[revTPSS] tetragonal InPd5Sb (P4/mmm): average DOS within approximately ±0.2 eV of the Fermi level = 0.192 states/eV per atom
[rev-vdW-DF2] monoclinic C3Nb2Ta2Ti2 (C2/m), (001) biaxial strain, ε = +0.75%: average DOS within approximately ±0.2 eV of the Fermi level = 0.553 states/eV per atom, elastic strain energy = 2.137 meV per atom, mean in-plane normal stress in the tension-positive convention = 2.802 GPa
[DFT (r2SCAN)] Zr6FeBi2 (P-62m): average DOS within approximately ±0.2 eV of the Fermi level = 0.906 states/eV per atom
[DFT (LDA)] orthorhombic Al4NiPtRh2 (Amm2), at 10 GPa (remark: doubtful: the average over energy may be far from the value at the Fermi level itself, and can even change the other way): average DOS within approximately ±0.2 eV of the Fermi level = 0.370 states/eV per atom
[MS-PBEl] trigonal HgSeSi (P3m1), at 1 GPa: average DOS within approximately ±0.2 eV of the Fermi level = 0.288 states/eV per atom, mean carrier speed at the Fermi energy = 7.679 10⁵ m/s
[DFT-PBEsol] tetragonal B2CdTe4 (I422), in the PbB2Te4 lattice: average DOS within approximately ±0.2 eV of the Fermi level = 0.166 states/eV per atom
[MGGAC] monoclinic C2Sc2Ti (C2/m), in the Sc2MnC2 lattice: average DOS within approximately ±0.2 eV of the Fermi level = 0.417 states/eV per atom
[MGGAC] CeFeSi2 (Cmcm): average DOS within approximately ±0.2 eV of the Fermi level = 1.161 states/eV per atom